At the HSE06 on r2SCAN geometries level, an In atom (bonded to 5 O; 3.67 Å from the defect) at an O vacancy holding one H (charge +1; as H on metal; the missing O was bonded to 2 Ga and 1 Zn; nearest metals Zn at 2.0 Å, Ga at 2.5 Å, Ga at 3.3 Å, In at 3.6 Å and In at 3.7 Å) in InGaZnO4 (amorphous, low density, 4.75 g/cm³) (remark: such values missed their lab check, which had only other elements; a learned potential made the glass; includes a lasting rearrangement of the glass) shows a ¹¹⁵In quadrupolar coupling constant C_Q of 327 MHz.
According to r2SCAN+rVV10, a Si atom (in Cl4HOSi2; bonded to O, Cl and Si, and to O of the surface) of the adsorbed product of the step O-Si(SiCl3)Cl2* + H2O → O-Si(SiCl3)Cl(OH)* + HCl (earlier: Si2Cl6 binds at O-H and loses Cl as HCl; SiCl3 = trichlorosilyl) on (101) face of alpha-cristobalite SiO2 carrying 4.9 hydroxyls per square nanometre as single silanols (surface coverage 0.61 nm⁻²) (remark: the product may have lower forms) has a Si-O bond distance of 1.62 Å, a Si-Cl bond distance of 2.04 Å, a r(Si-Si) of 2.33 Å, an interatomic distance of the Si-O bond (adsorbate to substrate) of 1.61 Å and a height above the topmost non-hydrogen atom of the adsorbate-free surface of 1.4 Å.